Calculated properties

[TASK] lithium niobate-type zinc metagermanate: calculated E_gap = 3.25 eV
[HSE06] orthorhombic Sc2TaVO8 (No. 38): calculated E_gap = 4.84 eV
[HSE06] orthorhombic Mn2Hg2S3Te (No. 47) (remark: not the ground state): calculated E_gap = 0.00 eV
[BEEF-vdW] hcp Hf (P63/mmc): calculated E_gap = 0.00 eV [experimental value: band gap 0 eV (hcp, a metal, no gap)]
[HSE06] monoclinic Al2Sn2TeSe (No. 10): calculated E_gap = 0.00 eV
[r2SCAN] BaSrHfS4 (Cmmm): calculated E_gap = 1.05 eV
[HSE06] orthorhombic Pb3Se4 (No. 55): calculated E_gap = 0.00 eV
[evGW@r2SCAN] rhombohedral In2SSe2 (No. 160): calculated E_gap = 0.87 eV
[HSE06] monoclinic Ag2Li2TiS4 (No. 8): calculated E_gap = 2.65 eV
[HSE06] tetragonal MnZnCu2Te4 (No. 111) (remark: not the ground state): calculated E_gap = 0.00 eV
[HSE06] trigonal Bi2SiN2O2 (No. 164): calculated E_gap = 1.88 eV
[LDA] tetragonal HfTi4MoSi4 (No. 83), +2.4% [110] uniaxial strain: calculated E_gap = 0.00 eV